Computed values

Q: What does r²SCAN give for CsAgCdH4 (F-43m, no. 216)?
A: The mean atomic volume is 21.7 A^3/atom.